We ran PBEsol+D3 on Au₅Ag₄Sb (space group P3m1) and found that its density of states within about 0.2 eV of the Fermi level is 0.271 states/eV per atom.